compound  symmetry  case  theory  result
intermetallic Na3Ag3Bi2  R-3m  -  mBEEF  energy of formation -0.3 eV/atom
intermetallic Hf3Ga3Al2  Pmmm  -  r2SCAN meta-GGA  density of states within about 0.2 eV of the Fermi level 0.424 states/eV per atom; shear modulus (Hill average) 72.97 GPa; Young's modulus (Hill average) 180.2 GPa; Poisson's ratio (Hill average) 0.235; longitudinal speed of sound in a polycrystal 4.733 km/s; transverse speed of sound in a polycrystal 2.786 km/s
Hg2Cd2S3Se  Pmm2  -  HSE06 hybrid DFT  density 6.244 g/cm³; mean distance to the nearest neighbour 2.570 Å; lattice constant a 4.229 Å; lattice constant b 8.465 Å; lattice constant c 5.951 Å; mean distance from the Hg site to its 4 nearest neighbours 2.595 Å
intermetallic Ta2WMo6  C2/m  uniaxially strained by -1% along [001]  r2SCAN meta-GGA  density of states within about 0.2 eV of the Fermi level 0.468 states/eV per atom; energy relative to the unstrained cell 1.659 meV/atom; uniaxial stress, positive in tension -3.172 GPa
potassium silver gold sulfide (K2AgAuS2)  P-6m2  P-6m2 chemical order, 50% hetero-pairs  r2SCAN meta-GGA  volume 25 Å³/atom
intermetallic Ti2PdRh5  I4/mmm  -  LAK  density of states within about 0.2 eV of the Fermi level 0.737 states/eV per atom
lanthanum palladium indium silicide (La2Pd4In3Si)  P-4m2  -  HISS  calculated band gap 0.0 eV
intermetallic Ta3W2Mo  Cmmm  -  GGA-PBEsol  energy of formation -0.1 eV/atom